First-principles data

Q: What does PBEsol give for Ga2AlPAs2 (Imm2) (-3% biaxial strain in the (010) plane, other dimensions held)?
A: The strain energy per atom is 24.64 meV/atom and the avg. in-plane stress (+ = tension) is -6.253 GPa.

Task: estimate the PBEsol result for Ni8Fe2Nb (C2/m, no. 12).
Answer: formation energy per atom -0.12 eV atom⁻¹

Task: estimate the HSE06 result for trirutile VTa2O6 (under biaxial strain of -1% in the (100) plane) (remark: not the ground state).
Answer: net spin moment 0.33 Bohr magnetons per atom

Task: estimate the vdW-DF-cx result for MgVCo4Ga2 (P4/mmm).
Answer: 589 nm reflectivity 59.02 %, index of refraction at 589 nm 4.101, k (589 nm) 3.743, index of refraction at 193 nm 1.695 and k (193 nm) 1.948

Task: estimate the r²SCAN result for Sn3CoSc3Ge2 (P-62m, no. 189).
Answer: density ρ 6.525 g cm⁻³, average nearest-neighbor distance 2.747 Å, lattice parameter a 7.210 Å, c 3.929 Å and mean distance between the tin site and the 12 closest atoms 3.013 Å

Q: What does r²SCAN give for Zn2SnCd2Te5 (Cm, no. 8) (Cm-type order, 53% pairs of dissimilar atoms)?
A: The formation energy per atom is -0.41 eV atom⁻¹.

Q: What does PBEsol give for SnBa2Te5 (Cm, no. 8)?
A: The electronic DOS in a window of about ±0.2 eV centered on the Fermi energy is 0.113 states/eV per atom.

Q: What does HSE06 give for Al3Ag2 (I4/mmm, no. 139)?
A: The volume per atom is 17.1 Å^3/atom.

Task: estimate the PBEsol result for CrIr3 (Pm-3m).
Answer: electronic DOS in a window of about ±0.2 eV centered on the Fermi energy 0.715 states/eV per atom, average Fermi velocity 5.622 10⁵ m/s, near-E_F spin polarization 40.91 %, modulus of rigidity (Hill average) 237.6 GPa, E_Hill 581.0 GPa and stiffness matrix element C11 586.6 GPa

Task: estimate the AM05 result for Ga2Cu3Ni3 (Pmmm, no. 47).
Answer: electronic DOS in a window of about ±0.2 eV centered on the Fermi energy 0.356 states/eV per atom

Q: What does MACE-MPA-0 (machine-learned potential) give for Ag6CaGe2 (P4/mmm, no. 123) (lattice fixed to that of CaAg6Sn2)?
A: The stiffness matrix element C44 is 16.97 GPa, the Voigt-Reuss-Hill Poisson ratio ν_VRH is 0.333, the polycrystalline P-wave velocity is 2.758 km/s, the polycrystalline shear wave velocity is 1.380 km/s and the Debye temperature (elastic) is 164.2 K.

Q: What does HSE06 give for NbAu3Se3Te (R3m, no. 160)?
A: The density ρ is 7.520 g cm⁻³, the average nearest-neighbor distance is 2.541 Å, the lattice parameter a is 8.804 Å, the c is 10.35 Å and the mean distance between the gold site and the 6 closest atoms is 2.774 Å.